Calculated properties

Crystal; Space group; Functional; Wire grid polarizer contrast ratio at 365 nm [dB]; 365 nm transmittance as a wire-grid polarizer [%]
DyCdGa; P-62m, hexagonal; Meep, on r2SCAN; 29.8; 67